First-principles data

| Crystal | Space group | Method | Remark | Elastic Debye temperature [K] |
|---|---|---|---|---|
| Sr2CaZn | P4mm, No. 99 | PBEsol | - | 203.1 |
| ScZnIn | F-43m, No. 216 | PBEsol | - | 330.9 |
| In3BP4 | Amm2 | SG4 | - | 302.5 |
| Rh5Pt | Cmmm, No. 65 | PBEsol | - | 468.0 |
| CsMg4As3 | P4/mmm, No. 123 | PBEsol+D3(BJ) | - | 286.1 |
| TaRh | P4/mmm, No. 123 | PBEsol | - | 337.2 |
| SrAgBr6 | P-1 | PBEsol | - | 116.7 |
| ReIr5 | Cmmm, No. 65 | PBEsol | - | 449.2 |
| Cs3BO3 | P63/m, No. 176 | PBEsol | - | 118.3 |
| LiAlSe2 | R-3m, No. 166 | PBEsol | - | 373.2 |
| Mg2ZnS2Se | Cmc21, No. 36 | HSE06 | - | 317.4 |
| ScY2AlN4 | P2/m, No. 10 | PBEsol | - | 680.9 |
| Ga3BNAs3 | Pmm2, No. 25 | PET-OMat-S (machine-learned potential) | - | 401.6 |
| Al2AsSb | Pmn21, No. 31 | PET-MAD-S 1.6 (machine-learned potential) | - | 322.4 |
| Ca4TeSI2 | P2/m, No. 10 | PBEsol | - | 242.9 |
| Ge3N2O3 | Cmcm | r²SCAN | - | 582.4 |
| Sc2RuNi | P4/mmm, No. 123 | r²SCAN | - | 417.3 |
| Ti2Ru3P2 | R3m | PBEsol | - | 458.9 |
| ScHfIrPd | F-43m, No. 216 | PBEsol | - | 237.9 |
| AsInO3 | Pna21 | PBEsol | - | 399.9 |
| LiTaF6 | C2/m | PBEsol | - | 232.7 |
| BaPdPt2O6 | Cmmm | GAM | - | 338.3 |
| GaSiO3 | P-31m, No. 162 | PBEsol | - | 613.5 |
| Sn2HgO2Cl2 | C2/m, No. 12 | LDA | doubtful: it relaxed to a cell whose proportions differ from the given one's by over 8% | 190.4 |